r²SCAN gives HfSnO4 (space group I41md) (at 600 K) a lattice thermal conductivity along the a axis within a single 100 nm grain of 5.8 W/(m·K), a κL along b in a single 100 nm grain of 5.8 W/(m·K) and a c-axis lattice thermal conductivity of a single 100 nm grain of 7.7 W/(m·K).